Computed values

HISS + transition-state theory with r2SCAN prefactors run on F_i in a-Ga-Zn-O (Ga:Zn = 5:1), mean over sites (remark: a learned potential made the glass; not checked against measurements; a lower hop is often missed; one hop doesn't show how mobile it is) finished: log10(rate/s⁻¹) of the lowest-barrier F hop to a new site, q = -1, T = 100 °C = 1.0, log10(rate/s⁻¹) of the lowest-barrier F hop to a new site, q = -1, T = 250 °C = 4.4, log10(rate/s⁻¹) of the lowest-barrier F hop to a new site, q = -1, T = 400 °C = 6.2